Simulation summary

clean NiSi(010) surface (indexed in Pnma with b as the shortest axis), surface Si atom (bonded to 4 Ni and Si, and to Si of the adsorbate; 0.2 Å above the adsorbate-free surface's top heavy atom) beside reacted SiMe3Cl (split into C3H9Si (on Si) and Cl (on Si)), coverage 0.89 per nm² by PBEsol ΔSCF on r2SCAN+rVV10 geometries (remark: its lab check passed, but had no case like this; the thin slab distorts; the surface is metastable, as it has a lower form; other products may be lower) -> Si 2p3/2 core-level binding energy (CLBE, Fermi-level reference, aligned to one measured peak) 99.13 eV, XPS chemical shift of Si 2p3/2 from the substrate component -0.64 eV
β-Si3N4(0001) with 6.0 NH2 and 6.0 NH per nm², Si atom (in H4NSi; bonded to 2 H and N, and to N of the surface) of the adsorbed product of the step N-SiH2I* + NH3 → N-SiH2(NH2)* + HI (earlier: SiH2I2 binds at N-H and loses I as HI), coverage 0.67 per nm² by HSE06 ΔSCF on r2SCAN+rVV10 geometries (remark: its lab check passed, but had no case like this; the product may have lower forms) -> Si 2p3/2 binding energy (referenced to the vacuum level of the adsorbate-free surface, calibrated to one measured line) 105.41 eV, XPS chemical shift of Si 2p3/2 from the substrate component 0.73 eV
dehydrated a-SiO<sub>2</sub> (strained, exposed Si sites, 1.4 free OH nm⁻²), surface Si atom (bonded to 4 O, and to O of the adsorbate; 1.5 Å below the adsorbate-free surface's top heavy atom) beside intact adsorbed tBuCOOH, coverage 0.69 per nm² by HSE06 ΔSCF on r2SCAN+rVV10 geometries (remark: its lab check passed, but had no case like this; one small patch, and a learned potential made the glass; the surface is metastable, as it has a lower form; at best metastable, as a reacted form is lower) -> Si 2p3/2 binding energy (referenced to the vacuum level of the adsorbate-free surface, calibrated to one measured line) 109.71 eV, XPS chemical shift of Si 2p3/2 from the substrate component 0.86 eV
bare Si(111), with adatoms and rest atoms (2×2), surface Si atom (bonded to 4 Si; level with the surface's top heavy atom; one of 3 alike) by r2SCAN ΔSCF on r2SCAN+rVV10 geometries (remark: the real surface's full reconstruction is left out) -> Si 2p3/2 core ionization energy (vacuum-level reference, calibrated using one measured peak) 104.58 eV, XPS chemical shift of Si 2p3/2 from the substrate component 0.51 eV, ΔBE_initial(Si 2p3/2) vs. substrate peak 0.74 eV, Si 2p3/2 final-state shift vs. the substrate line -0.23 eV
bare, unpassivated (001) surface of the C54 polymorph of TiSi<sub>2</sub>, surface Si atom (bonded to Ti, and to 2 O of the adsorbate; 0.7 Å above the adsorbate-free surface's top heavy atom) beside reacted RuO4 (split into O3Ru (on Si and Ti) and O (on Si and Ti)), coverage 0.64 per nm² by PBEsol ΔSCF on r2SCAN+rVV10 geometries (remark: its lab check passed, but had no case like this; the thin slab distorts; the surface is metastable, as it has a lower form; other products may be lower) -> Si 2p3/2 core-level binding energy (CLBE, Fermi-level reference, aligned to one measured peak) 100.37 eV, XPS chemical shift of Si 2p3/2 from the substrate component 1.22 eV
bare, unpassivated (0001) surface of the α polymorph of Al<sub>2</sub>O<sub>3</sub>, Si atom (in C4H12NSi; bonded to 2 C and N, and to O of the surface) of reacted SiMe2(NMe2)2 (split into C4H12NSi (on Al and O) and C2H6N (on Al)), coverage 0.73 per nm² by r2SCAN ΔSCF on r2SCAN+rVV10 geometries (remark: its lab check passed, but had no case like this; other products may be lower) -> Si 2p3/2 binding energy (referenced to the vacuum level of the adsorbate-free surface, calibrated to one measured line) 106.68 eV
clean TiN(100) surface, Si atom (bonded to 2 N and 2 C) of intact adsorbed SiMe2(NMe2)2, coverage 0.86 per nm² by PBEsol ΔSCF on r2SCAN+rVV10 geometries (remark: its lab check passed, but had no case like this; the hole is probably overscreened in this small cell) -> Si 2p3/2 core-level binding energy (CLBE, Fermi-level reference, aligned to one measured peak) 102.90 eV
Mo(110) slab with a p(2×1) array of O adatoms in threefold-coordinated hollows (½ monolayer), Si atom (in H6NSi3; bonded to 2 H and N, and to O of the surface; one of 2 alike) of reacted trisilylamine (split into H6NSi3 (on Mo and O) and 3 × H (on Mo)), coverage 0.89 per nm² by r2SCAN ΔSCF on r2SCAN+rVV10 geometries (remark: its lab check passed, but had no case like this; other products may be lower) -> Si 2p3/2 core-level binding energy (CLBE, Fermi-level reference, aligned to one measured peak) 101.64 eV
pristine CoSi<sub>2</sub>(111) terminated by a complete Si–Co–Si triple layer, surface Si atom (bonded to 3 Co and 3 Si, and to F of the adsorbate; level with the adsorbate-free surface's top heavy atom; one of 3 alike) beside reacted WF6 (split into F5W (on Co and Si) and F (on Si)), coverage 0.91 per nm² by RPBE ΔSCF on r2SCAN+rVV10 geometries (remark: its lab check passed, but had no case like this; other products may be lower) -> Si 2p3/2 core-level binding energy (CLBE, Fermi-level reference, aligned to one measured peak) 100.06 eV, XPS chemical shift of Si 2p3/2 from the substrate component 0.57 eV
bare Ru(0001), Si atom (bonded to 3 Ru of the surface) of reacted SiI4 (split into Si (on Ru) and 4 × I (on Ru)), coverage 0.99 per nm² by PBEsol ΔSCF on r2SCAN+rVV10 geometries (remark: its lab check passed, but had no case like this; other products may be lower) -> Si 2p3/2 core-level binding energy (CLBE, Fermi-level reference, aligned to one measured peak) 98.76 eV
gaseous bis(trimethylsilyl)tellurium (Te(SiMe3)2), Si atom (bonded to 3 C and Te; one of 2 alike), isolated molecule by PBEsol ΔSCF on r2SCAN+rVV10 geometries (remark: its lab check passed, but lacked some of these elements) -> Si 2p3/2 core ionization energy (vacuum-level reference, calibrated using one measured peak) 105.92 eV, Si 2p3/2 CLS relative to Si coordinated to 4 H in an isolated SiH<sub>4</sub> molecule -1.18 eV
amorphous HfO<sub>2</sub> with 6.7 OH groups/nm², Si atom (bonded to N and 3 C) of intact adsorbed trimethyl(pyrrolidino)silane, coverage 0.84 per nm² by PBEsol ΔSCF on r2SCAN+rVV10 geometries (remark: its lab check passed, but had no case like this; one small patch, and a learned potential made the glass) -> Si 2p3/2 binding energy (referenced to the vacuum level of the adsorbate-free surface, calibrated to one measured line) 105.29 eV